crystal & space group & system & theory & remark & result \\
\hline
one H sitting in an O vacancy of amorphous In-Ga oxide having In:Ga = 1:1 & - & mean value over the sites & r2SCAN & a learned potential made the glass; not checked against measurements; the RPA puts such levels lower in energy; some of its traps are shallow in r2SCAN, and may ionise in a larger cell & transition level (+1/-1) below E$_{c}$ -0.91 eV; energy of the conduction band minimum relative to the (+1/-1) transition level, after any downhill hop at each charge -1.02 eV \\
a shorted capacitor of polar (Pca21) Hf0.5Zr0.5O2 (001) between Ti-ended TiB2(0001) electrodes & - & 8 cation planes thick, ordered alloy, AlB2-type TiB2 strained to fit the film, abrupt single-domain model, polarization counted from cubic fluorite & r2SCAN+rVV10 & not checked against measurements; a band edge is near the Fermi level in r2SCAN+rVV10, so carriers may spill into the film & polarization along the film normal for the mid-film structure at zero electric field, with respect to cubic fluorite 48.2 μC cm⁻²; electric displacement field at the center of the film 46.6 μC cm⁻² \\
reduced-density amorphous InGaZnO$_{4}$ (ρ = 4.75 g cm⁻³) & - & O atom (bonded to 1 In and 3 Zn; 2.89 Å from the defect) at interstitial H (charge -1; as a hydroxyl; nearest metals Zn at 2.4 Å, Zn at 2.4 Å, Zn at 2.5 Å, Zn at 2.5 Å and Ga at 2.6 Å) & r2SCAN & such values missed their lab check; a learned potential made the glass; it may ionize in a larger cell; metals trap two of the electrons, and in HSE06 such forms are almost never as stable as charge +1 & ¹⁷O C_Q 0.95 MHz; η (EFG) 0.78 \\
*CH$_{3}$CH(CH$_{3}$)OH → *CH$_{3}$C(CH$_{3}$)OH + *H on CO*-precovered Rh(111), 9.9 CO* nm⁻² & - & surface cell area 1.01 nm² & harmonic transition-state theory on rev-vdW-DF2 & this method missed its lab check on clean surfaces' barriers; the barrier may be too low, as DFT didn't follow the whole path; may be too fast, as any rise to the separated fragments isn't counted & log10 k$_{f}$(200 °C) in s⁻¹ 7.7; log10 k$_{f}$(300 °C) in s⁻¹ 8.7; log10 k$_{f}$(400 °C) in s⁻¹ 9.3 \\
bare (111) face of copper & - & bis(cyclopentadienyl)cobalt adsorbed on a full inhibitor layer of butanethiol (bound by BuSH → C4H9S* + ½ H2; 6.1 per nm²), less one molecule per cell,, 1.48 nm² slab cell, gas phase at 10 Pa & transition-state theory on optB88-vdW//r2SCAN+rVV10 & not checked against measurements; with estimated vibrations & log10 θ$_{eq}$ of the intact molecule at 250 °C, neglecting reactions -6.6 \\
H-capped Si(100)-(2×1) dimer surface, one H per dimer atom, after Br substitution of 0.8 H per square nanometre & - & 1.18 nm² surface cell & r2SCAN+rVV10 & from a provisional projection & average Br–Si ICOHP of added Br bonded to 1 Si -6.10 eV; mean bromine–silicon bond order (ICOBI) for added bromine bound to 1 Si 0.89 \\
reaction of H$_{2}$O$_{2}$ with GeCl$_{2}$(OH)–OGeH$_{3}$ (model compound for GeO$_{2}$) in water that cleaves the Ge–O linkage but not the reagent's O–O bond & - & with 3 extra explicit water molecules and 1 M etchant, via an associative route & ωB97M-V/C-PCM//B3LYP-D4 & this method missed its lab check; in ωB97M-V/SMD it lies below a neighboring minimum, so is no barrier from that side & relative Gibbs energy of TS1 (Ge-O bond forming and H transfer, 25 °C, separated reactants taken as zero) 32.4 kJ mol⁻¹; ΔG(separated reactants → TS2) at 25 °C (H transfer) 34.8 kJ mol⁻¹ \\
amorphous Al$_{2}$O$_{3}$ surface bearing 7.2 OH groups per nm² & - & (cyclopentadienyl)trimethoxohafnium adsorbed, 1.11 nm² supercell & HSE06-D3(BJ)//r2SCAN+rVV10 & not checked against measurements; one patch of a glass that a learned potential made; the slab has a lower form & adsorption energy for molecular (undissociated) adsorption, negative if favorable -1.97 eV \\
wurtzite GaN & P63mc & interstitial Mo, net spin 2 μB at charge +2 and 1 μB at charge +1 & r2SCAN & the carrier changes its orbital on the way; such barriers missed their lab check, and real ones can be far lower & classical barrier for electron capture at charge state +2 (configuration-coordinate diagram) 0.01 eV; activation barrier for capture of an electron at charge +2, Marcus model 0.01 eV; Marcus-theory energy barrier to hole capture, initial charge +1 0.66 eV \\
Be/O co-substituted wurtzite Al$_{0.75}$Sc$_{0.25}$N (2.08% of cation sites Be, 2.08% of anion sites O) & - & relaxed lattice parameters and positions (zero stress), one Al$_{35}$Sc$_{12}$BeN$_{47}$O SQS, no configurational averaging & r2SCAN+rVV10 & - & average Born effective charge of N perpendicular to the c axis -2.69 e; mean transverse (Born) effective charge Z*$_{T}$ of N for displacement and polarization along c -2.86 e; average Born effective charge of O perpendicular to the c axis -2.24 e; mean transverse (Born) effective charge Z*$_{T}$ of O for displacement and polarization along c -2.45 e \\
amorphous InGaZnO_x (In/Ga/Zn molar ratio 2/1/2) & - & O atom (bonded to 2 In, 1 Ga and 1 Zn; 3.31 Å from the defect) at an O vacancy (charge 0; the missing O was bonded to 1 In and 2 Ga; nearest metals Ga at 1.6 Å, Ga at 1.6 Å, In at 2.7 Å, Ga at 3.2 Å and Zn at 3.3 Å) & HSE06 on r2SCAN geometries & such values missed their lab check; a learned potential made the glass & ¹⁷O C_Q -2.98 MHz \\
gas-phase EI fragmentation pathway CCl$_{2}$I + e⁻ → CClI + Cl⁺ + 2e⁻ & - & - & ωB97M-V//ωB97X-D3(BJ) & not checked against measurements & minimum energy thermochemically required for the reaction at 0 K 16.02 eV \\
wurtzite AlN with Sc on 8.33% of the cation sites & - & (0001) film at 0% biaxial strain, one quasi-random Al44Sc4N48 cell, single domain & LDA & not checked against measurements & piezoelectric coefficient e$_{33}$ 1.90 C m⁻²; piezoelectric coefficient e$_{31}$ -0.71 C m⁻²; piezoelectric coefficient e$_{15}$ -0.34 C m⁻²; e31,f piezoelectric coefficient of a substrate-clamped film -1.46 C m⁻² \\
fluorinated (110) facet of rutile-phase TiO$_{2}$ bearing 5.2 terminally bonded and 5.2 bridge-bonded fluorine atoms per nm² & - & etch step *TiF2 + *O + HF(g) + HF(g) → *TiF2-F + *O-H + HF(g) (HF splitting its H-F bond over TiF2 and O, with a second HF as the proton's relay), site containing one Ti center with initial ligands O (1.86, 1.90, 1.90, 2.02 Å) and F (1.97, 1.97 Å), 1.15 nm² slab cell & r2SCAN+rVV10 & sensitive to the slab's thickness; the surface is metastable, as it has a lower form & Ti-F distance of the newly formed bond in the product 1.75 Å; O-H distance of the newly formed bond in the product 0.98 Å \\
gas-phase reaction SnMe3(NHtBu) → SnMe3(NH2) + Me2C=CH2 & - & - & PBE0-D3(BJ) & - & absolute wavenumber of the transition state's imaginary normal mode 1023 cm^-1; d$_{TS}$(C-H), breaking bond 1.700 Å; d$_{TS}$(N-C), breaking bond 1.566 Å; d(N-H) of the forming bond in the transition state 1.138 Å \\
hydrolytic cleavage of the silicon–oxygen bond of the SiO$_{2}$ model compound Si(OH)$_{2}$F-OSiH$_{3}$ by H$_{3}$O⁺ in aqueous acid & - & 1 further explicit water, etchant at 1 mol/L, associative path & ωB97M-V/SMD//B3LYP-D4 & this method missed its lab check; the change with temperature is unreliable; a structure keeps a stray imaginary mode; with so few waters the separated reactants lie too high, so the etchant seems too reactive & ΔG‡(80 °C, largest rise from reactants or any earlier minimum) 90.1 kJ mol⁻¹; per-bond log10 TST rate (rate in s⁻¹) for 1 M etchant at T = 80 °C -0.5; ΔG‡(160 °C, largest rise from reactants or any earlier minimum) 102.7 kJ mol⁻¹; per-bond log10 TST rate (rate in s⁻¹) for 1 M etchant at T = 160 °C 0.6 \\